- KNdPdO$_{3}$ [C2/m, No. 12]: GGA-PBE (remark: 4f levels left out) calculated E$_{g}$^dir 0.86 eV
- LiTlGe$_{2}$O$_{6}$ [P$\bar{3}$1c, No. 163]: r²SCAN crystal density 7.30 g/cc, E$_{hull}$ (compound itself excluded from the hull) 22 meV/atom, cohesive energy (E$_{coh}$) 4.48 eV atom⁻¹